DFT results

At the r²SCAN level, the Lomer edge dislocation in InAs (F-43m) (Burgers vector 1/2⟨110⟩, line along ⟨110⟩, glide plane (001), core structure: 5/7 ring, dipole array with cores 21 Å apart) (remark: the same calculation in HSE06 missed its lab check; the cell has little or no gap, so it may not be converged; the crystal between the cell's cores is strongly sheared) shows an energy of the highest occupied state above the bulk valence band maximum, taken over both cores, for a bulk band gap of 0.08 eV of 0.22 eV and an energy of the lowest empty state with respect to the top of the bulk valence band, taken over both cores, at a bulk energy gap of 0.08 eV of 0.26 eV. According to RPBE on r2SCAN geometries, Si migration by the vacancy mechanism in TiN (Fm-3m) (on N's site, paired with a vacancy of N, rich limits set by the pure elements or spontaneous vacancies, ignoring other compounds) (remark: the same calculation in r2SCAN missed its lab check; diffusion in real samples may be far faster) has an activation energy of diffusion with equilibrium vacancies, Ti-rich of 2.33 eV and an activation energy of diffusion with equilibrium vacancies, N-rich of 4.09 eV. According to DD-PBE0, O interstitial in 3:1:1 (In:Ga:Zn) amorphous In-Ga-Zn oxide (at a site where it rests at charge 0 as a peroxide ion, with O bonded to Zn at 2.00 Å, In at 2.19 Å, In at 2.21 Å, and O bonded to In at 2.33 Å, In at 2.42 Å, Zn at 2.50 Å, In at 2.55 Å) (remark: a learned potential made the glass; not checked against measurements, and a related check on crystals missed; one site in one model) has a transition level ε(2-/0) measured down from the CBM of 1.07 eV and a transition level ε(2-/0) measured from the VBM of 1.83 eV. At the rev-vdW-DF2 level, the reaction MoH2Cp2(g) + Si2H6(g) → MoSi2(s) + CpH(g) + 5/2 C2H2(g) + 7/2 H2(g) (remark: this method missed its lab check, putting depositions too far uphill) shows an electronic energy of reaction of 3.55 eV, a ΔG_rxn (200 °C, each gas at 1 bar) of -0.02 eV, a ΔG_rxn (300 °C, each gas at 1 bar) of -0.70 eV and a ΔG_rxn (400 °C, each gas at 1 bar) of -1.38 eV. At the r2SCAN+rVV10 on r2SCAN geometries level, one impact of a neutral 25 eV Ar atom on clean Si(100) surface with the p(2×2) buckled-dimer reconstruction (incident along the normal, on a line that passes 1.31 Å from Si 0.7 Å below the top and 0.90 Å from Si 1.4 Å below the top, slab at 0 K) (remark: not checked against measurements; one trajectory, not a mean) shows a net energy change of the relaxed slab plus any departed species at rest, relative to the pristine slab and the free projectile of 1.30 eV. According to LAK on r2SCAN geometries, an O atom (bonded to 2 In and 1 Ga; 3.96 Å from the defect) at interstitial H (charge -1; as H on metal; nearest metals Zn at 1.7 Å, In at 2.0 Å, Ga at 2.7 Å, In at 3.2 Å and In at 3.3 Å) in amorphous indium gallium zinc oxide with an atomic ratio of In:Ga:Zn = 2:1:1 (remark: such values missed their lab check; a learned potential made the glass; usually not the lowest form at this charge) has a ¹⁷O quadrupole coupling constant (C_Q) of 4.75 MHz. According to r2SCAN+rVV10//rev-vdW-DF2, BH2Cl* dissociation to BH2* + Cl* at the (0001) surface of ruthenium (remark: the same calculation in rev-vdW-DF2 missed its lab check) has an energy barrier for the surface reaction from the adsorbed initial state of 0.31 eV and an ETS − E(gas-phase reactant) of -2.71 eV. According to r²SCAN, the point defect Au(Mg) in MgO (Fm-3m) (ground-state configuration in each charge state) (remark: the supercell may bias an open shell's anisotropy; not checked against measurements) has a minimum principal component of the elastic dipole tensor for q = 0 (positive = expansive) of 7.6 eV, a second-largest principal component of the elastic dipole tensor for charge state 0 (positive if the defect expands the lattice) of 7.6 eV and a maximum eigenvalue of the elastic dipole tensor Pij for q = 0 (positive = expansive) of 17.4 eV.